DFT results

PET-OMat-S (machine-learned potential) gives Co₂RhRu₂ (R3m, no. 160) a formation energy of 0.15 eV atom⁻¹.
r2SCAN predicts that neutral H in an interstitial position in C₃Ge₂Si (Cm, no. 8) (36-atom supercell, elemental reference states) has a defect formation enthalpy ΔH_f of 2.07 eV.